When ordered In0.625Al0.375BO3 [R-3] is calculated with r²SCAN, the mass density is 4.94 g/cc, the energy above the convex hull of competing phases is 15 meV atom⁻¹ and the cohesive energy per atom is 6.02 eV atom⁻¹.

We ran r²SCANh on Ag15InS16Se8Sn7Tc [P1] and found that its average volume per atom is 25.6 Å³/atom.

When Hf2TiSnO8 [P2] is calculated with r²SCAN+rVV10, the total magnetic moment per atom is 0.00 μ_B/atom.

When AlAs2AuIn2Te2 [P-4m2] is calculated with r²SCAN+rVV10, the calculated energy band gap is 0.00 eV.

When Yb2ScTaO6 [P21/c] is calculated with r²SCAN, the total magnetic moment per atom is 0.00 μ_B/atom.

We ran r²SCAN on Co3Ni5 [P-6m2] and found that its formation energy is 0.01 eV atom⁻¹.

We ran r²SCAN+U on CuCo2O3(OH) [P21/m] and found that its mass density is 5.83 g/cc.

We ran r²SCAN+U+rVV10 on Cu5Co6O12 [R3m] and found that its maximum local magnetic moment is 1.03 μ_B and its unsigned degree of spin polarisation at E_F is 4 %.